Simulation summary

Calculations on an N atom (in C12H33HfN4; bonded to 2 C and Hf; N-C 1.45 to 1.46 Å, N-Hf 2.07 Å; one of 2 alike) of reacted Hf(NEtMe)4 (turned into C12H33HfN4 (with H from the slab, on O)) on In2O3(111) (bixbyite, hydroxylated, bridging OH: 3.4 nm⁻²) (coverage 0.56 per nm²) with HSE06 ΔSCF on r²SCAN+rVV10 geometries (remark: its lab check passed, but had no case like this; other products may be lower) yield a binding energy Eb of the nitrogen 1s level with respect to the vacuum level of the surface without adsorbates (calibrated to one measured line) of 402.28 eV. Calculations on an O atom (bonded to 3 In and 1 Zn at 1.94 to 2.20 Å) in amorphous InZnO_x (In/Zn = 2/1) (defect-free, quenched sample 6) with LAK on r²SCAN geometries (remark: such values missed their lab check; a learned potential made the glass) yield a C_Q (e²qQ/h) of ¹⁷O of 2.10 MHz. Calculations on a Sn–vacancy defect pair (Sn_Ge–V_Si) in zinc-blende Si0.5Ge0.5 (an ordered alloy, charge -1, spin 1/2, about Cs symmetry, nucleus: Si with 4 Ge at 2.39 to 2.41 Å, 2.41 Å from the atom with the most spin, mean of 2 alike) with DFT-HSE06 (remark: sensitive to the k-mesh) yield an atomic spin population (Voronoi partitioning) of 0.036 electrons, a PAW-sphere s spin population of the atom of 0.001 electrons, an integrated p spin density inside the atomic PAW sphere of 0.012 electrons and a Nd↑ − Nd↓ in the atom's PAW sphere of 0.002 electrons. With RPBE//rev-vdW-DF2, we obtain for the reaction Mo(N(CH3)2)4* → Mo(N(CH3)2)3* + N(CH3)2* on Mo(110) precovered with 11.4 Si per nm² (1.75 nm² cell) (remark: the surface itself rearranges; DFT didn't follow the whole path; it binds differently on the clean surface) a coverage-induced shift of the transition-state energy from its clean-surface value, both relative to the gas phase of 1.54 eV. Calculations on a F–N defect pair (F_O–N_O) in A-lanthanum(III) oxide (charge -1, spin 1/2, on the O site with 6 La at a mean 2.73 Å and the O site with 4 La at a mean 2.39 Å, about Cs symmetry) with DFT-HSE06 (remark: this charge is never the stable one; the defect's images may have set the spin's place) yield a combined contribution of all fluorine atoms to the net spin magnetisation of 0.01 electrons, a combined contribution of all lanthanum atoms to the net spin magnetisation of 0.52 electrons, a combined contribution of all nitrogen atoms to the net spin magnetisation of 0.06 electrons and a combined contribution of all oxygen atoms to the net spin magnetisation of 0.41 electrons. Calculations on the reaction In(OiPr)2* + F* → In vacancy + InF(OiPr)2(g) at a top In atom (originally bonded to 6 F) on InF3(01-12) surface (1.17 nm² cell) with RPBE//r²SCAN+rVV10 (remark: not checked against measurements; a state may be metastable) yield an energy required for desorption of the etch product of 2.51 eV. With r²SCAN+rVV10, we obtain for the band of the antisymmetric Hf-F stretch of F bonded to two Hf (one mode per cell) on amorphous HfO2 with 6.7 F per nm² (1.2 nm² cell) (remark: such values missed their lab check in r2SCAN+rVV10; one small patch, and a learned potential made the glass) a harmonic frequency of 390 cm-1. Calculations on a free-standing (001) slab of polar orthorhombic (Pca21) ZrO2 with 7 cation layers (polar axis c, bare, faces named by its polarization as cut) with r²SCAN on r²SCAN+rVV10 geometries (remark: not checked against measurements; the film left that phase as it relaxed, and what it became depends on the search) yield an electron potential energy in vacuum outside the positive polar surface minus that outside the negative one of 0.02 eV.